DFT results

HSE gives a vacancy of N next to interstitial H in Si2N2O (Cmc21) (remark: v_N–H_i can rearrange into a lower defect) a metastable transition level above valence band (+2/+1) of 2.50 eV, a metastable transition level below conduction band (+2/+1) of 4.11 eV, a metastable transition level above valence band (-1/-2) of 4.66 eV and a metastable transition level below conduction band (-1/-2) of 1.95 eV.